Simulation summary

Pd₃TeSe [#146]; DFT-PBEsol; cell volume per atom: 19.5 Å³ per atom
Mg₂Cd₄STe₅ [#156]; PBE0-1/3; calculated direct band gap: 2.889 eV
Cs3RbAu2P2 [Pm]; DFT (r2SCAN); a-axis length: 6.510 angstrom; lattice parameter b: 6.647 angstrom; c: 6.739 angstrom; mass per unit volume: 5.684 g cm⁻³; mean nearest-neighbour distance: 3.007 angstrom; lattice angle β of the conventional cell: 109.7 deg
IrLiCs₂Br₆ [#164]; DFT-PBEsol; heat of formation: -1.33 eV/atom
FeCo3Pt2 [P2/m]; EAM (force field); min. optical phonon freq. at Γ (imag. as negative): 56.67 cm⁻¹
Al₂YLa [#123]; r²SCAN+SOC; near-Fermi-level density of states (DOS, window half-width ≈ 0.2 eV): 0.407 states/eV per atom
CuAgBaAs₂ [#119], cell parameters taken from BaMgCuAs₂; DFT (r2SCAN); mean nearest-neighbour distance: 2.752 angstrom; Ag-site bond length averaged over the 4 nearest neighbours: 2.574 angstrom
Zr₄HfS₃Se₇ [#156]; vdW-DF2; cell volume per atom: 27.3 Å³ per atom